Computed values

Within r2SCAN, interstitial Zn at the Ga core of the Lomer edge dislocation in GaAs (space group F-43m) (Burgers vector 1/2⟨110⟩, line along ⟨110⟩, glide plane (001), core structure: 5/7 ring, one defect per 16.0 Å of line) (remark: not checked against measurements; the crystal between the cell's cores is strongly sheared) is found to have a charge transition level ε(+2/0) in the bulk, relative to the VBM of 0.55 eV.